First-principles data

B6As (R-3m), +0.75% shear strain between [0001] and [11-20] by DFT-LDA (remark: doubtful) -> me* 0.34 mₑ
Pt8TaZr (Cmmm, No. 65) by DFT (r2SCAN) (remark: doubtful: the k-mesh, or the interpolation on it, may be too coarse) -> N(E) within ~0.2 eV of EF 1.132 states/eV per atom
beta-cristobalite SiO2 (I-42d, No. 122), shear strain of +4.5% between the [100] and [001] directions by DFT (PBEsol) -> computed E_gap 5.73 eV; vs expt.: unstrained SiO2 (phase not stated): band gap = 8.8 eV
CsTmS2 (P63/mmc) by MACE-MPA-0 (machine-learned potential) -> elastic constant C44 24.36 GPa, Poisson's ratio νH in the Hill approximation 0.248, speed of sound (longitudinal, polycrystalline) 3.890 km s⁻¹, speed of sound (shear waves, polycrystal) 2.253 km s⁻¹, elastic Debye temperature θD 243.6 K
2H-CrCuO2, AFM ↑↓↑↓ by DFT (PBEsol) -> computed E_gap 1.10 eV; vs expt.: CrCuO2 (R-3m): band gap = 3.2 eV
AlSeCl (Pmmn, No. 59), pressure: 1.5 GPa by DD-r2SCANH -> computed E_gap 2.62 eV
AlIrZrBa (F-43m, No. 216) by HSEsol -> computed E_gap 0.25 eV
AlMn3Te6 (Pm, No. 6) by DFT (PBEsol) -> E_form -0.16 eV/atom
InAg3 (I4/mmm, No. 139), -0.8% [001] uniaxial strain by DFT (r2SCAN) -> N(E) within ~0.2 eV of EF 0.273 states/eV per atom, ⟨vF⟩ 13.66 10⁵ m/s, E_strained − E_unstrained 0.118 meV/atom, uniaxial stress σ (positive in tension) -0.328 GPa
MoLa6O12 (R-3, No. 148) by r2SCAN+D3(BJ) -> volume per atom 15.9 Å³/atom
GaLi3Zr2 (Fmmm, No. 69) by DFT (r2SCAN) -> N(E) within ~0.4 eV of EF 0.512 states/eV per atom
TiTe2 (Cmce, No. 64) by PBEsol+DMFT -> largest long-lived d-shell local moment in the paramagnetic state 0.130 μ_B, maximum equal-time d-shell moment 1.538 μ_B, quasiparticle mass enhancement factor m*/mb 1.155
Ni2Pt2CoMn (P2, No. 3) by DFT (r2SCAN) -> net spin moment 0.00 μB/atom
NiCoCl6 (P-31m, No. 162), uniaxial ε_[0001] = +3%, ε⊥ = 0 by DFT-LDA -> spin polarization near the Fermi level 86.99 %, maximum local spin moment 0.739 μ_B
Al3Co2Ni (I4/mmm, No. 139) by PET-OMat-S (machine-learned potential) -> compression modulus 167 GPa
MnFe3 (Pmma) by MEAM (force field) -> polycrystalline shear modulus in the Voigt-Reuss-Hill approximation 78.16 GPa, Hill Young's modulus EH 201.2 GPa, maximum phonon frequency at Γ (simulation cell) 281.0 cm⁻¹, energy per atom referenced to the Fm-3m atomic arrangement 0.507 meV/atom, Poisson's ratio νH in the Hill approximation 0.287, speed of sound (longitudinal, polycrystalline) 5.788 km s⁻¹
TiMnCu2S4 (Fmm2, No. 42), with the lattice vectors of Cu2MnZrS4 by DFT (r2SCAN) -> polycrystalline shear modulus in the Voigt-Reuss-Hill approximation 22.84 GPa, Hill Young's modulus EH 60.93 GPa, maximum local spin moment 4.350 μ_B, Poisson's ratio νH in the Hill approximation 0.334, speed of sound (longitudinal, polycrystalline) 5.002 km s⁻¹, speed of sound (shear waves, polycrystal) 2.498 km s⁻¹
ZnCu2Pd6 (Fmmm, No. 69) by hybrid DFT (HSE06) -> E_form -0.31 eV/atom
Ag2AuCu5 (Amm2), at 15 GPa by v2-sregTM -> optical reflectivity at a wavelength of 589 nm 73.42 %, refractive index n (λ = 589 nm) 1.010, Im(ñ) at 589 nm 3.340, refractive index n (λ = 193 nm) 1.130, Im(ñ) at 193 nm 1.446
Y2NbVO8 (I-4m2) by DFT (r2SCAN) -> computed E_gap 3.75 eV
GaCoFeRu (P4_2/mmc, No. 131) by HSE03 -> N(E) within ~0.4 eV of EF 0.339 states/eV per atom, spin polarization near the Fermi level -25.90 %, maximum local spin moment 3.334 μ_B
C4H5N3O2 (P1, No. 1), pressure: 6 GPa by MVS -> computed direct band gap 2.349 eV
InPd3Ag3Sb (Imm2, No. 44), -2.4% (010) biaxial strain by DFT (PBEsol) -> computed E_gap 0.00 eV
NaHCl2 (Pnnm, No. 58), +3% [010] uniaxial strain by evGW0@r2SCAN -> computed direct band gap 8.888 eV
Ru3Mg2O8 (C2/m, No. 12) by SevenNet-l3i5 (machine-learned potential) (remark: doubtful: the cell is unstable against strain in DFT) -> polycrystalline shear modulus in the Voigt-Reuss-Hill approximation 25.42 GPa, Hill Young's modulus EH 71.92 GPa, Poisson's ratio νH in the Hill approximation 0.415, speed of sound (longitudinal, polycrystalline) 5.661 km s⁻¹, speed of sound (shear waves, polycrystal) 2.162 km s⁻¹, elastic Debye temperature θD 325.7 K
Heusler AlRu2Ti by GW (G0W0@PBEsol) -> N(E) within ~0.2 eV of EF 0.900 states/eV per atom, ⟨vF⟩ 3.347 10⁵ m/s
Si4AsN3O2 (Cc, No. 9), ordered, space group P1, 31% unlike pairs by mTASK -> hole effective mass mh* harmonically averaged over directions 2.033 mₑ
MgCd7S5Se3 (P3m1) by DFT (PBEsol) -> volume per atom 25.8 Å³/atom
MnNi2Sb (P4/mmm), on the lattice of MnNi2As by DFT (PBEsol) (remark: doubtful: it relaxed to a cell whose proportions differ from the given one's by over 8%) -> N(E) within ~0.4 eV of EF 0.587 states/eV per atom, maximum local spin moment 2.539 μ_B
AgGe2P3 (Cc) by PET-MAD-S 1.6 (machine-learned potential) -> polycrystalline shear modulus in the Voigt-Reuss-Hill approximation 28.03 GPa, Hill Young's modulus EH 74.33 GPa, Poisson's ratio νH in the Hill approximation 0.326, speed of sound (longitudinal, polycrystalline) 4.888 km s⁻¹, speed of sound (shear waves, polycrystal) 2.485 km s⁻¹, elastic Debye temperature θD 300.1 K
rutile RuO2, shear strain of +4.5% between the [110] and [001] directions by DFT (r2SCAN) -> N(E) within ~0.2 eV of EF 0.511 states/eV per atom, E_strained − E_unstrained 8.016 meV/atom, shear stress component 5.470 GPa
InCuLi2 (F-43m, No. 216) by LAK (remark: doubtful: it includes the strain energy of another functional's geometry) -> E_form -0.22 eV/atom